NaCl (table salt) (space group #225), in tension along [110], other stresses relaxed; r²SCAN (remark: not checked against measurements; approximate; only a few wavevectors were tested); true stress at the onset of the first instability (soft phonon mode) 5.22 GPa; engineering strain at which the crystal first becomes unstable in tension 21.0 %